Computed values

PW91 predicts that Cs5RbBr6 (space group P2/m) has a CBM effective mass of 0.33 m_e.

revPBE predicts that ordered Mg<sub>0.5</sub>Cd<sub>0.5</sub>Sn<sub>2</sub>O<sub>3</sub> (space group P3m1, No. 156) has a CBM effective mass of 0.54 m_e.

DFT-PBE predicts that CdZnGe2O6 (space group R3) has a CBM effective mass of 0.19 m_e.

DFT-r2SCAN predicts that Cd3ZnS2Se2 (space group Cmm2) has a CBM effective mass of 0.13 m_e.

DFT-PBEsol predicts that ordered LiTa<sub>0.5</sub>Nb<sub>0.5</sub>O<sub>3</sub> (space group R3, No. 146) (pressurized to 1.5 GPa) (remark: doubtful) has a CBM effective mass of 1.23 m_e.

WC gives cubic BaTiO3 (space group Pm-3m) (+2% uniaxial strain along [001]) a CBM effective mass of 0.56 m_e. In the lab, BaTiO3 (P4mm) shows an electron mass of 6.5 m_e (n-type).

DFT (LDA) gives Pb3ZrSn2O9 (space group P4/mmm) a CBM effective mass of 0.35 m_e.

DFT-PBE predicts that ordered PbS<sub>0.25</sub>Se<sub>0.5</sub>Te<sub>0.25</sub> (space group C2/m, No. 12) (uniaxial strain ε = +1% along [010]) has a CBM effective mass of 0.12 m_e.

GFN1-xTB (tight binding) predicts that SnSi5C6 (space group P3m1) has a CBM effective mass of 0.84 m_e.

DFT-PBE gives GaAl3As3Sb (space group Imm2) (remark: doubtful: the gap is so narrow that the bands may be inverted) a CBM effective mass of 0.09 m_e.

DFT-PBEsol predicts that Nb<sub>2</sub>TaK<sub>3</sub>O<sub>9</sub> (space group P4mm, No. 99) (+1.5% shear deformation between [110] and [001]) (remark: doubtful: the cells may differ in a second way, such as a distortion that only some of them made, so their differences needn't come from the stated change) has a CBM effective mass of 0.53 m_e.

DFT-PBE predicts that ordered In<sub>0.25</sub>Al<sub>0.75</sub>As (space group R3m, No. 160) (ε<sub>biax</sub> = +1.6% in the (0001) plane, all other strains zero) has a CBM effective mass of 0.06 m_e.